crystal  space group  case  theory  remark  substitution energy [eV]
LaNi2In  Pmma  Mg substituting for In, 1 in 8  r2SCAN+rVV10  -  0.72
rhombohedral ordered Mg₀.₁₂₅Zn₀.₈₇₅O  R3m  Sn atom occupying a Zn lattice site (site 4 of 7), site fraction 1/21  r²SCAN  -  1.97
Sc6SiS5  C2/m  In substituting for Si, 1 in 4  MACE-MPA-0 (machine-learned potential)  -  1.69
delafossite LaCuO₂  -  Li atom occupying a Cu lattice site, site fraction 1/8  HSE  -  -1.60
tetragonal Ni₄AuAl₃  P4/mmm  Pb atom occupying an Al lattice site (site 1 of 3), site fraction 1/12  PET-OMat-S (machine-learned potential)  -  3.24
monoclinic PdNb₂S₆  C2/m  Br atom occupying a S lattice site (site 2 of 3), site fraction 1/18  r2SCAN+D3(BJ)  -  0.21
IrB  Cmcm  Mn substituting for Ir, 1 in 16  HSE  -  2.64
rhombohedral HfNb₄MoN₆  R3  W atom occupying a Hf lattice site, site fraction 1/4  HSE  -  3.56
rhombohedral In₃Te₄  R3̄m  Gd atom occupying an In lattice site (site 1 of 2), site fraction 1/12  r2SCAN+D3(BJ)  -  -2.23
orthorhombic KHS  Cmcm  As atom occupying a S lattice site, site fraction 1/8  r²SCAN  -  2.69
wolframite-type MgWO4  P2/c  As substituting for W, 1 in 8  r2SCAN+D3(BJ)-ATM  doubtful: it includes the strain energy of another functional's geometry  6.48
MAX-phase Ta₂GaC  -  La atom occupying a Ta lattice site, site fraction 1/16  PET-MAD-S 1.6 (machine-learned potential)  -  2.18